Simulation summary

GGA-PBEsol gives trigonal Au₂InPdSb (No. 156) a formation energy of -0.14 eV per atom. optB88-vdW gives Ti3N4 (Pnma) (remark: doubtful: it includes the strain energy of another functional's geometry) a formation energy of -1.59 eV per atom. r2SCAN+D3(BJ)-ATM gives rhombohedral Ca₂In₄OS₇ (No. 160) (remark: doubtful: it includes the strain energy of another functional's geometry) a formation energy of -1.35 eV per atom. PET-OMAD-S (machine-learned potential) predicts that orthorhombic AsGeHgP (No. 24) has a formation energy of 0.02 eV per atom. RPA@r2SCAN predicts that CuS (F-43m) has a formation energy of -0.24 eV per atom. In experiments on CuS (covellite, P63/mmc), the formation enthalpy is -53.1 kJ/mol (298.15 K). BEEF-vdW gives trigonal Mn₂O₆Y (No. 162) a formation energy of -2.21 eV per atom. TPSS predicts that Pb6S2TeSe3 (Amm2) (remark: doubtful: it includes the strain energy of another functional's geometry) has a formation energy of -0.53 eV per atom. r²SCAN gives triclinic Ag₂BaHfS₃Se (No. 1) a formation energy of -1.31 eV per atom. LDA predicts that Ba2ZrS2Te2 (I4/mmm) (remark: doubtful: it includes the strain energy of another functional's geometry) has a formation energy of -1.81 eV per atom. r²SCAN predicts that orthorhombic MoNb₃Ru₂ (No. 65) has a formation energy of -0.28 eV per atom. r²SCAN gives tetragonal PbSr₄Te₅ (No. 87) a formation energy of -1.73 eV per atom. r²SCAN gives rutile-type ruthenium oxide a formation energy of -1.18 eV per atom. As measured, RuO2 (P42/mnm) has a formation enthalpy of -305 kJ/mol (tetragonal, 298 K).